First-principles data

Task: estimate the r²SCAN result for interstitial Cr in beta-MoSi2 (P6222) (remark: this charge state isn't settled; may be far off, from a poor partition).
Answer: Bader charge on Cr for defect charge state q = 0 -0.64 e, Bader charge on Cr for defect charge state q = -1 -0.76 e and Bader charge on Cr for defect charge state q = -2 -0.65 e

Q: What does r2SCAN+rVV10 give for a substitutional Cr impurity at the Sn site (CrSn) in alpha-SnO?
A: The Bader charge on Cr for defect charge state q = 0 is 1.37 e.

Q: What does r²SCAN give for a Cr interstitial (Cr(i)) in zinc-blende CdS (F-43m)?
A: The Bader charge on Cr for defect charge state q = +3 is 1.34 e, the Bader charge on Cr for defect charge state q = +2 is 1.15 e and the Bader charge on Cr for defect charge state q = +1 is 0.84 e.

Task: estimate the r²SCAN result for a substitutional Cr impurity at the Hf site (CrHf) in ZrHfO4 (P-1) (ordered alloy).
Answer: Bader charge on Cr for defect charge state q = +2 2.28 e, Bader charge on Cr for defect charge state q = +1 2.18 e, Bader charge on Cr for defect charge state q = 0 2.07 e, Bader charge on Cr for defect charge state q = -1 1.88 e and Bader charge on Cr for defect charge state q = -2 1.48 e

Task: estimate the r²SCAN result for interstitial Cr in monoclinic HfO2 (P21/c).
Answer: Bader charge on Cr for defect charge state q = +5 2.08 e, Bader charge on Cr for defect charge state q = +4 1.93 e, Bader charge on Cr for defect charge state q = +3 1.74 e, Bader charge on Cr for defect charge state q = +2 1.37 e, Bader charge on Cr for defect charge state q = +1 1.06 e and Bader charge on Cr for defect charge state q = 0 0.81 e

Task: estimate the r²SCAN result for a substitutional Cr impurity at the Ga site (CrGa) in zinc-blende GaP (F-43m).
Answer: Bader charge on Cr for defect charge state q = +1 1.13 e, Bader charge on Cr for defect charge state q = 0 1.10 e, Bader charge on Cr for defect charge state q = -1 1.00 e and Bader charge on Cr for defect charge state q = -2 0.84 e

Task: estimate the r²SCAN result for Cr on Ti's site in rutile TiO2 (P42/mnm).
Answer: Bader charge on Cr for defect charge state q = +2 2.30 e, Bader charge on Cr for defect charge state q = +1 2.21 e, Bader charge on Cr for defect charge state q = 0 2.11 e and Bader charge on Cr for defect charge state q = -1 1.91 e

Q: What does r²SCAN give for a Cr interstitial (Cr(i)) in Al7ScN8 (Cm) (ordered alloy)?
A: The Bader charge on Cr for defect charge state q = +4 is 1.60 e, the Bader charge on Cr for defect charge state q = +3 is 1.43 e, the Bader charge on Cr for defect charge state q = +2 is 1.00 e, the Bader charge on Cr for defect charge state q = +1 is 0.60 e, the Bader charge on Cr for defect charge state q = 0 is 0.09 e and the Bader charge on Cr for defect charge state q = -1 is -0.43 e.

Q: What does r²SCAN give for Cr on In's site in wurtzite InN (P63mc)?
A: The Bader charge on Cr for defect charge state q = +3 is 1.88 e, the Bader charge on Cr for defect charge state q = +2 is 1.82 e and the Bader charge on Cr for defect charge state q = +1 is 1.75 e.

Q: What does r²SCAN give for a Cr interstitial (Cr(i)) in α-AlF3 (R-3c) (remark: may be far off, from a poor partition)?
A: The Bader charge on Cr for defect charge state q = +2 is 1.63 e and the Bader charge on Cr for defect charge state q = +1 is 0.97 e.

Task: estimate the r²SCAN result for a substitutional Cr impurity at the Sr site (CrSr) in cubic TiSrO3.
Answer: Bader charge on Cr for defect charge state q = +4 2.21 e, Bader charge on Cr for defect charge state q = +3 2.08 e, Bader charge on Cr for defect charge state q = +1 1.80 e and Bader charge on Cr for defect charge state q = 0 1.47 e

Task: estimate the r²SCAN result for a substitutional Cr impurity at the Li site (CrLi) in ferroelectric NbLiO3 (remark: this charge state isn't settled).
Answer: Bader charge on Cr for defect charge state q = +1 1.80 e

Q: What does r²SCAN give for a Cr interstitial (Cr(i)) in CuAu-ordered AlGaAs2 (P-4m2) (ordered alloy)?
A: The Bader charge on Cr for defect charge state q = +1 is 0.75 e and the Bader charge on Cr for defect charge state q = 0 is 0.71 e.

Task: estimate the r²SCAN result for a Cr interstitial (Cr(i)) in Si2ON2 (Cmc2_1).
Answer: Bader charge on Cr for defect charge state q = +2 1.42 e, Bader charge on Cr for defect charge state q = +1 0.93 e and Bader charge on Cr for defect charge state q = -2 0.42 e

Task: estimate the r²SCAN result for interstitial Cr in MgAl2O4 spinel (Fd-3m).
Answer: Bader charge on Cr for defect charge state q = +4 2.04 e, Bader charge on Cr for defect charge state q = +3 1.82 e, Bader charge on Cr for defect charge state q = +2 1.38 e, Bader charge on Cr for defect charge state q = +1 0.85 e, Bader charge on Cr for defect charge state q = 0 0.13 e and Bader charge on Cr for defect charge state q = -1 -0.48 e

Task: estimate the HSE result for Se-site Cr in free-standing 2H-MoSe2 single layer (remark: such sites, shapes and spins missed their lab check).
Answer: net atomic charge of Cr from Bader analysis, charge state -1 0.61 e

Task: estimate the r2SCAN+rVV10 result for a substitutional Cr impurity at the W site (CrW) in 2H-WSe2.
Answer: Bader charge on Cr for defect charge state q = -1 1.09 e

Task: estimate the r2SCAN+rVV10 result for a Cr interstitial (Cr(i)) in As2Se3 (C2/m).
Answer: Bader charge on Cr for defect charge state q = +3 1.23 e, Bader charge on Cr for defect charge state q = +2 1.13 e and Bader charge on Cr for defect charge state q = -1 1.15 e

Task: estimate the r²SCAN result for a substitutional Cr impurity at the Zn site (CrZn) in zincite (ZnO).
Answer: Bader charge on Cr for defect charge state q = +2 1.99 e and Bader charge on Cr for defect charge state q = +1 1.79 e